Computed values

crystal, symmetry, case, method, electron affinity [eV]
AsB2Sb, "R3m, no. 160", "(11-20) slab, t_film = 3.5 Å", RPBE, 3.71